Computed values

Crystal  Case  Functional  Remark  Additional specific resistance due to the solute [fΩ m²]  Resistance-area product [fΩ m²]  Mean electron reflection probability [%]  Area-normalised Landauer conductance, G/A [×10¹⁵ S/m²]
Al at the Σ7 (321)[-111] symmetric tilt grain boundary in fcc Ir  substituting for Ir, 1.21 solute atoms per nm²  PBEsol + spin-orbit coupling + Landauer transport  the same calculation in r2SCAN missed its lab check on pure metals' clean boundaries; may not be converged  0.029  0.772  59.6  0.7721
Mn impurity in a Σ3 [1-10](112) symmetric tilt boundary of FCC Cu  substitutional at Cu site, 3.19 solute atoms/nm²  r²SCAN + Landauer transport  this method missed its lab check on pure metals' clean boundaries; what a magnetic solute adds depends strongly on the functional; may not be converged  0.081  0.186  17.4  0.9314
Al substituting for Si at the (131) twin boundary in C54 TiSi<sub>2</sub>  solute loading 1.37 atoms nm⁻², a the shortest axis, c the longest  LAK + Landauer transport  the same calculation in r2SCAN missed its lab check on pure metals' clean boundaries; may not be converged  -0.21  1.70  51.6  0.3042
Ag substituting for Ru at the Σ3 (111)[1-10] symmetric tilt grain boundary in CsCl-type RuAl  1.62 solute atoms per nm²  LAK + Landauer transport  the same calculation in r2SCAN missed its lab check on pure metals' clean boundaries; the solute hardly binds there; the solute's site lies off the boundary plane; may not be converged  0.030  1.55  68.3  0.4391
tantalum on the Ni sublattice at the Σ3 (111)[1-10] symmetric tilt grain boundary in NiAl with the CsCl structure  7.04 solute atoms/nm²  PBEsol + Landauer transport  the same calculation in r2SCAN missed its lab check on pure metals' clean boundaries; the solute changed the boundary's structure; may not be converged  1.03  1.71  64.9  0.3804
Sn at the Σ5 (310)[001] symmetric tilt grain boundary in bcc W  substituting for W, 6.3 solute atoms per nm²  r²SCAN + Landauer transport  this method missed its lab check on pure metals' clean boundaries; the solute changed the boundary's structure; may not be converged  1.87  3.00  72.3  0.2409
Co impurity in a Σ3 [1-10](112) symmetric tilt boundary of FCC Rh  substitutional at Rh site, 2.83 solute atoms/nm²  LDA + Landauer transport  the same calculation in r2SCAN missed its lab check on pure metals' clean boundaries; the functionals differ widely on the added resistance; what a magnetic solute adds depends strongly on the functional; may not be converged  0.032  0.416  49.0  1.177
Mn substituting for Si at the (011) twin boundary in MnP-type NiSi  1.51 solute atoms per nm²  r²SCAN + Landauer transport  this method missed its lab check on pure metals' clean boundaries; the solute hardly binds there; the solute's site lies off the boundary plane; what a magnetic solute adds depends strongly on the functional; may not be converged  0.42  2.26  55.9  0.2480